Calculated properties

aniline adsorbed on hydroxylated hexagonal La2O3(0001), with 10.0 OH per nm² (adsorbed as the whole molecule, 0.83 per square nanometre) was studied in r²SCAN+rVV10 (remark: one of several forms of this termination; the surface is metastable, as it has a lower form; a bond of the surface opens), where its shortest bond length between an N atom of the adsorbate and an La atom of the surface equals 2.85 Å, its shortest H-bond distance r(H···O), adsorbate N-H donor equals 1.85 Å, its maximum adsorption-induced N–H bond length change equals 0.026 Å and its maximum adsorption-induced C–N bond length change equals -0.014 Å.